DFT results

ZrMoRu₂N₂ (No. 99) by DFT-LDA -> ΔHf 0.0 eV atom⁻¹
SnPt2WS8 (Cm) by rVV10 -> ΔHf -0.4 eV atom⁻¹
titanium monosulfide (No. 63) by PET-MAD-S 1.6 (machine-learned potential) -> ΔHf -1.6 eV atom⁻¹; vs measured: TiS (P63/mmc): formation enthalpy = -65 kcal/mol (298 K)
NbSiC₂ (No. 186) by rev-vdW-DF2 -> ΔHf 0.1 eV atom⁻¹